According to r2SCAN-L, CuCd2 (space group No. 225) has a DOS near EF (about ±0.4 eV) of 0.394 states/eV per atom.

At the DFT-HSE06 level, Zr2ZnIn (space group No. 123) shows a DOS near EF (about ±0.4 eV) of 0.688 states/eV per atom.

According to DFT-HSE06, In7Sn2 (space group No. 162) has a DOS near EF (about ±0.4 eV) of 0.408 states/eV per atom.

At the DFT-HSE06 level, LaAuAl (space group No. 44) (on the lattice of LaZnAl) shows a DOS near EF (about ±0.4 eV) of 0.486 states/eV per atom.

At the AM05 level, Y2CO (space group No. 166) (remark: doubtful: the average over energy may be far from the value at the Fermi level itself, and can even change the other way) shows a DOS near EF (about ±0.4 eV) of 0.248 states/eV per atom.

According to DFT (LDA), PdAg (space group Pmma) has a DOS near EF (about ±0.4 eV) of 0.654 states/eV per atom.

At the DFT-r2SCAN level, RhPt5 (space group P2/m) shows a DOS near EF (about ±0.4 eV) of 1.510 states/eV per atom.

According to HISS, ZrTiTe6 (space group No. 6) has a DOS near EF (about ±0.4 eV) of 0.193 states/eV per atom.

At the DFT (LDA) level, Au4Cd2Sn3BiSb2 (space group No. 121) (remark: doubtful) shows a DOS near EF (about ±0.4 eV) of 0.362 states/eV per atom.

At the DFT-PBEsol level, V2CN (space group Amm2) shows a DOS near EF (about ±0.4 eV) of 0.455 states/eV per atom, a Hill-averaged shear modulus GH of 133.9 GPa, a polycrystalline Young's modulus (Hill) of 347.8 GPa, a Poisson's ratio from the Hill-averaged bulk and shear moduli of 0.299, a longitudinal sound velocity vl (polycrystalline) of 9.046 km s⁻¹ and a polycrystalline transverse sound velocity of 4.846 km s⁻¹.

At the r2SCAN+SOC level, Pd6Cu2AgZn3 (space group No. 2) shows a DOS near EF (about ±0.4 eV) of 0.411 states/eV per atom.

At the DFT-r2SCAN level, Ag4Cu4BiSb3 (space group P-43m) shows a DOS near EF (about ±0.4 eV) of 0.362 states/eV per atom, a highest Γ-point phonon frequency of the simulation cell of 182.0 cm-1 and a mixing energy relative to AgCuSb and AgCuBi in the F-43m structure of 0.274 meV/atom.

According to DFT-HSE06, CoNiMn2 (space group No. 123) has a DOS near EF (about ±0.4 eV) of 0.521 states/eV per atom, a spin polarisation in the vicinity of the Fermi level of -62.61 %, a largest local magnetic moment (spin contribution) of 3.738 Bohr magnetons and a mixing energy relative to NiMn and CoMn in the Pm-3m structure of -18.42 meV/atom.

At the optB88-vdW level, ScNi3B2 (space group No. 191) shows a DOS near EF (about ±0.4 eV) of 0.687 states/eV per atom.

At the TASK level, ZnLa2N2 (space group I4/mmm) shows a DOS near EF (about ±0.4 eV) of 0.294 states/eV per atom.

According to DFT-HSE06, MgHf2In3 (space group No. 123) has a DOS near EF (about ±0.4 eV) of 0.392 states/eV per atom.